Calculations on AuBaMg₂Pt (I4mm) with r²SCAN+SOC yield a DOS near EF (about ±0.2 eV) of 0.395 states/eV per atom.